Nb<sub>4</sub>Si<sub>3</sub> in C2/c, no. 15 | DFT (r2SCAN) | formation energy from the elements: -0.67 eV per atom
Y<sub>2</sub>BeSi<sub>3</sub> in P6/mmm, no. 191 | DFT (r2SCAN) | formation energy from the elements: -0.71 eV per atom